Calculated properties

formula, space group, system, method, mean initial-state W 4f7/2 core-level binding energy [eV], largest initial-state W 4f7/2 core-level shift between any two sites [eV]
monoclinic W9Nb, "P2/m, monoclinic", element: W, "r²SCAN, initial state alone", 31.26, 0.25